Formula  Symmetry  System  Theory  Result
tungsten phosphide WP$_{2}$  C2/m  (1 1 0)-oriented surface, 8.7 Å thick  DFT (PBEsol)  average nearest-neighbor distance 2.365 Å; z$_{max}$ − z$_{min}$ of the slab's atomic positions 7.794 Å; minimum interatomic distance 2.180 Å
LiBeAs  -  (100) film, about 9 Å thick (on the ordered crystal's own axes), with In for the outermost Li  DFT (PBE)  average nearest-neighbor distance 2.440 Å; distance between the outermost atomic planes 9.333 Å; nearest-neighbor distance between a substituted site and the rest of the film 3.050 Å
AuGaSeTe  R3m  (11-20) surface, 4.3 Å film  DFT (PBEsol)  average nearest-neighbor distance 2.486 Å; z$_{max}$ − z$_{min}$ of the slab's atomic positions 3.079 Å; minimum interatomic distance 2.445 Å
HfSnSe3S  -  sheet  DFT (PBE)  average nearest-neighbor distance 2.653 Å; distance between the outermost atomic planes 3.218 Å; a 7.499 Å; unit-cell edge length b 13.35 Å; average nearest-neighbor distance around S (CN = 3) 2.601 Å; average nearest-neighbor distance around Se (CN = 3) 2.720 Å
molybdenum carbide MoC  P6$_{3}$/mmc  (10$\bar{1}$0)-oriented surface, 7.5 Å thick  DFT (PBEsol)  average nearest-neighbor distance 2.120 Å; z$_{max}$ − z$_{min}$ of the slab's atomic positions 6.135 Å; minimum interatomic distance 2.075 Å
ordered Ga$_{0.5}$Al$_{0.5}$P (11$\bar{2}$0) surface  P3m1  5.8 Å thick  DFT (PBEsol)  average nearest-neighbor distance 2.328 Å; z$_{max}$ − z$_{min}$ of the slab's atomic positions 4.217 Å; minimum interatomic distance 2.296 Å
La2GaAlO6  I4/m  (100) surface, 8.1 Å film  DFT (PBEsol)  average nearest-neighbor distance 1.973 Å; z$_{max}$ − z$_{min}$ of the slab's atomic positions 7.425 Å; minimum interatomic distance 1.817 Å
t-HfO$_{2}$ (1 0 0) surface  -  5.3 Å thick  DFT (PBEsol)  average nearest-neighbor distance 2.077 Å; z$_{max}$ − z$_{min}$ of the slab's atomic positions 3.682 Å; minimum interatomic distance 2.034 Å
nickel indium antimonide Ni$_{2}$InSb  Pmn2$_{1}$  (1 0 0)-oriented surface, 7.7 Å thick  DFT (PBEsol)  average nearest-neighbor distance 2.525 Å; z$_{max}$ − z$_{min}$ of the slab's atomic positions 6.108 Å; minimum interatomic distance 2.514 Å
STaTe  R3m  2D sheet, thickness of 2 layers  PBE+D3(BJ)  average nearest-neighbor distance 2.577 Å; distance between the outermost atomic planes 9.724 Å; average spacing between neighboring layers 6.340 Å
ordered Ga$_{0.75}$Al$_{0.25}$P$_{0.25}$As$_{0.75}$ (0 1 0) surface  Cm  7.9 Å thick  r2SCAN meta-GGA  average nearest-neighbor distance 2.386 Å; z$_{max}$ − z$_{min}$ of the slab's atomic positions 6.552 Å; minimum interatomic distance 2.328 Å
intermetallic NiFe (1 1 0) surface  P4/mmm  6.9 Å thick  DFT (PBEsol)  average nearest-neighbor distance 2.401 Å; z$_{max}$ − z$_{min}$ of the slab's atomic positions 5.203 Å; minimum interatomic distance 2.380 Å
titanium sulfide TiS  -  thin film exposing the (10$\bar{1}$0) face, thickness ≈ 8 Å, Se substituted for the outermost S  DFT (PBE)  average nearest-neighbor distance 2.426 Å; distance between the outermost atomic planes 8.002 Å; nearest-neighbor distance between a substituted site and the rest of the film 2.612 Å
ordered Ga$_{0.5}$Al$_{0.5}$N (11$\bar{2}$0) surface  R3m  6.3 Å thick  DFT (PBEsol)  average nearest-neighbor distance 1.843 Å; z$_{max}$ − z$_{min}$ of the slab's atomic positions 4.834 Å; minimum interatomic distance 1.793 Å
hexagonal Si$_{2}$W (11$\bar{2}$0) surface  -  7.6 Å thick  DFT (PBEsol)  average nearest-neighbor distance 2.520 Å; z$_{max}$ − z$_{min}$ of the slab's atomic positions 7.050 Å; minimum interatomic distance 2.457 Å
β-Ge$_{3}$N$_{4}$ (0001) surface  P6$_{3}$/m  4.6 Å thick  DFT (PBEsol)  average nearest-neighbor distance 1.804 Å; z$_{max}$ − z$_{min}$ of the slab's atomic positions 3.892 Å; minimum interatomic distance 1.750 Å
B1 SSr (1 1 0) surface  -  8.5 Å thick  r2SCAN meta-GGA  average nearest-neighbor distance 2.894 Å; z$_{max}$ − z$_{min}$ of the slab's atomic positions 6.323 Å; minimum interatomic distance 2.879 Å
strontium chromium nitride Sr$_{3}$CrN$_{3}$  P6$_{3}$/m  (0001)-oriented surface, 13.0 Å thick  r2SCAN meta-GGA  average nearest-neighbor distance 2.118 Å; z$_{max}$ − z$_{min}$ of the slab's atomic positions 10.43 Å; minimum interatomic distance 1.728 Å
monoclinic InGaO3  C2/m  (100) surface, 19.4 Å film  DFT (PBE)  average nearest-neighbor distance 1.927 Å; z$_{max}$ − z$_{min}$ of the slab's atomic positions 17.27 Å; minimum interatomic distance 1.843 Å
ordered Sb$_{2}$Se$_{0.5}$S$_{2.5}$  Cm  2D sheet, thickness of 2 layers  PBE+D3(BJ)  average nearest-neighbor distance 2.699 Å; distance between the outermost atomic planes 15.81 Å; average spacing between neighboring layers 9.170 Å
hafnium silicide HfSi  P6$_{3}$/mmc  (10$\bar{1}$0)-oriented surface, 6.5 Å thick  DFT (PBE)  average nearest-neighbor distance 2.663 Å; z$_{max}$ − z$_{min}$ of the slab's atomic positions 5.103 Å; minimum interatomic distance 2.660 Å
europium zinc phosphide EuZn$_{2}$P$_{2}$  P$\bar{3}$m1  (11$\bar{2}$0)-oriented surface, 4.0 Å thick  DFT (PBEsol)  average nearest-neighbor distance 2.449 Å; z$_{max}$ − z$_{min}$ of the slab's atomic positions 2.180 Å; minimum interatomic distance 2.341 Å
AlB2-type B$_{2}$Nb (10$\bar{1}$1) surface  -  4.2 Å thick  r2SCAN meta-GGA  average nearest-neighbor distance 1.906 Å; z$_{max}$ − z$_{min}$ of the slab's atomic positions 2.659 Å; minimum interatomic distance 1.696 Å
PtNiGeSi  P4mm  (110) surface, 9.4 Å film  DFT (PBEsol)  average nearest-neighbor distance 2.396 Å; z$_{max}$ − z$_{min}$ of the slab's atomic positions 7.281 Å; minimum interatomic distance 2.330 Å
titanium silicide TiSi  -  thin film exposing the (100) face, thickness ≈ 7 Å, Ta substituted for the outermost Ti  DFT (PBE)  average nearest-neighbor distance 2.644 Å; distance between the outermost atomic planes 5.665 Å; nearest-neighbor distance between a substituted site and the rest of the film 2.608 Å
vanadium manganese phosphide VMnP  P4/nmm  (1 0 0)-oriented surface, 3.5 Å thick  DFT (PBE)  average nearest-neighbor distance 2.386 Å; z$_{max}$ − z$_{min}$ of the slab's atomic positions 2.110 Å; minimum interatomic distance 2.380 Å
MgCdSSe  P3m1  (11-20) surface, 10.4 Å film  r2SCAN meta-GGA  average nearest-neighbor distance 2.482 Å; z$_{max}$ − z$_{min}$ of the slab's atomic positions 9.049 Å; minimum interatomic distance 2.369 Å
BCSc  -  thin film exposing the (11$\bar{2}$0) face, thickness ≈ 7 Å, Li substituted for the outermost Sc  DFT (PBEsol)  average nearest-neighbor distance 1.836 Å; distance between the outermost atomic planes 6.185 Å; nearest-neighbor distance between a substituted site and the rest of the film 2.549 Å
hexagonal CdTe (10$\bar{1}$0) surface  -  4.0 Å thick  DFT (PBE)  average nearest-neighbor distance 2.796 Å; z$_{max}$ − z$_{min}$ of the slab's atomic positions 2.079 Å; minimum interatomic distance 2.796 Å
CaF2-type Al$_{2}$Pt (1 1 0) surface  -  10.4 Å thick  r2SCAN meta-GGA  average nearest-neighbor distance 2.508 Å; z$_{max}$ − z$_{min}$ of the slab's atomic positions 8.180 Å; minimum interatomic distance 2.491 Å
tungsten tin oxide WSnO$_{4}$  Cmmm  (1 0 0)-oriented surface, 13.6 Å thick  DFT (PBEsol)  average nearest-neighbor distance 1.949 Å; z$_{max}$ − z$_{min}$ of the slab's atomic positions 14.54 Å; minimum interatomic distance 1.741 Å
rutile O$_{2}$Ti (1 0 0) surface  P4$_{2}$/mnm  7.0 Å thick  DFT (PBE)  average nearest-neighbor distance 1.885 Å; z$_{max}$ − z$_{min}$ of the slab's atomic positions 6.537 Å; minimum interatomic distance 1.856 Å